Computed values

PBE0-D3(BJ) predicts that the gas-phase reaction MgI → Mg + I has a d(Mg-I) to the leaving ligand in the reactant of 2.589 Å, a total Mayer-Wiberg bond order to the leaving ligand of 0.46, a relaxed force constant of the dissociating bond of 114 N/m, a Bader fragment charge of the leaving ligand before dissociation of -0.82 e and an electronic dissociation energy to frozen fragments of 228 kJ mol⁻¹.